DFT results

DFT-r2SCAN gives SnP3 (space group R-3m) an enthalpy of formation of -0.03 eV/atom.